Calculated properties

- magnesium-doped zinc blende BeO, 50 at.% on the cation sublattice, stress-free, one quasi-random Be24Mg24O48 cell: r2SCAN+rVV10 CN_eff(Be) 3.9, average first-shell bond length of Be 1.688 angstrom, CN_eff(Mg) 4.0, average first-shell bond length of Mg 1.935 angstrom, CN_eff(O) 3.4, average first-shell bond length of O 1.764 angstrom